According to DFT-HSE06, the Si vacancy near the interface of a SiO2 layer on 4H-SiC(1-100) (interface 2, 2.1 Å deep in SiC (4H polytype), site with C coordination number 4) (remark: one site in one model; one charge is only metastable; this method missed its lab check) has a transition level above valence band of 4H-SiC (-2/-3) of 3.17 eV, a transition level below conduction band of 4H-SiC (-2/-3) of -0.04 eV, a transition level above valence band of amorphous SiO2 (-2/-3) of 5.67 eV and a transition level below conduction band of amorphous SiO2 (-2/-3) of 1.80 eV. According to HISS, a missing O atom with H added near the Al2O3/4H-SiC(0001) interface (d = 0.8 Å into a-Al2O3 from interface 1, 4H-SiC(0001) Si face / a-Al2O3) (remark: one site in one model; a metastable level in HSE06; includes a wider rearrangement of the stack; the same calculation in HSE06 missed its lab check) has a transition level above valence band of 4H-SiC (0/-1) of 2.44 eV.